gaseous AlH3(NHMe2)⁺, doublet, cation of: (dimethylamine)trihydridoaluminium
functional: ωB97X-D3(BJ)
center-to-ligand d_min(Al–H): 1.555 angstrom
maximum centre-to-ligand Al–H distance: 1.675 angstrom
aluminum–nitrogen distance: 1.944 angstrom
smallest H–Al–H bond angle: 54 deg
maximum H–Al–H valence angle: 131 deg
H-Al-N bond angle (min.): 107 deg